Q: What does r²SCAN give for cubic Hf₂N₃ [Ia3̄]?
A: The D_calc is 10.32 g/cc, the ΔE vs. competing phases is 233 meV per atom, the cohesive energy Ec is 6.94 eV per atom and the electronic DOS g(EF) is 0.51 per eV per atom.

Q: What does r2SCAN+rVV10 give for rhombohedral GeInTe₂ (112̄6) [R3̄m]?
A: The workfunction is 4.4 eV.

Task: estimate the r²SCAN result for cubic ordered Mg₀.₇₅Hg₀.₂₅S [P4̄3m].
Answer: D_calc 3.56 g/cc, ΔE vs. competing phases 34 meV per atom and cohesive energy Ec 3.46 eV per atom

Q: What does r2SCAN+rVV10 give for trigonal AlPdTe₂ [P3̄m1]?
A: The D_calc is 5.89 g/cc, the cohesive energy Ec is 3.69 eV per atom and the electronic DOS g(EF) is 0.287 per eV per atom.

Task: estimate the r2SCAN+rVV10 result for rhombohedral CrSnTe₂ [R3̄m].
Answer: D_calc 6.54 g/cc, ΔE vs. competing phases 88 meV per atom, cohesive energy Ec 3.33 eV per atom and electronic DOS g(EF) 0.34 per eV per atom

Task: estimate the LAK result for BaCaMgP2 [Cmc21].
Answer: volume per atom 27 Å³/atom

Q: What does r2SCAN+rVV10 give for rhombohedral As₃BiCa₄Sr₁₂Te₁₀ [R3m]?
A: The K0 is 37 GPa.

Q: What does r²SCAN give for triclinic FeMo₃S₄ [P1̄]?
A: The net spin moment is 0.0 μB per atom.

Task: estimate the HSE result for rhombohedral BCeN₂ [R3̄c].
Answer: computed minimum direct band gap 2.12 eV and computed band gap with SOC 1.98 eV

Task: estimate the r2SCAN+rVV10 result for tetragonal Ag₄Cd₂PbS₈Sn [P4̄].
Answer: K0 59 GPa

Task: estimate the r²SCAN result for γ-Ni₃₁Si₁₂.
Answer: rms Fermi velocity 1.62 10⁵ m/s, a-axis plasma frequency 1.98 eV, intraband plasma frequency for b-axis polarisation 1.98 eV and c-axis plasma energy ħω_p 1.70 eV

Task: estimate the r2SCAN+rVV10 result for rhombohedral Hf₃KN₄ [R3̄m].
Answer: shear modulus of elasticity 102 GPa and modulus of elasticity 254 GPa